First-principles data

| Crystal | System | Method | Remark | Mean length of the stretching bonds [Å] |
|---|---|---|---|---|
| otherwise H-covered Si(110) | band of the antisymmetric Si-H stretch of SiH3 bonded to Ge (one mode per cell) at the reacting site before the step SiH3* → SiH* + H2(g) (at two bonded surface atoms (Ge-SiH3 and Ge-H)), 1.3 nm² cell | DFT-PBEsol | - | 1.501 |
| amorphous SiO₂ slab bearing 4.1 OH per square nanometer of surface | band of the Si-O stretch of OH bonded to Si (mixed with the motion of the slab's own bonds; the lower in wavenumber of 2 such; one mode per cell) at the reacting site before the step O-H* + Si(nPr)Cl3 → O-Si(nPr)Cl2* + HCl, 1.5 nm² cell | DFT-PBEsol | one small patch, and a learned potential made the glass | 1.646 |